Computed values

[r2SCAN] NiAl (CsCl prototype), Σ3 (112)[1-10] symmetric tilt grain boundary, Ti on Al site, optimal segregation site, A = 0.80 nm² per solute atom: d_min(Ti-Ni) at the Ti solute = 2.44 Å, d_min(Ti-Al) at the Ti solute = 2.85 Å, volume of the Voronoi polyhedron around the Ti solute = 11.9 Å^3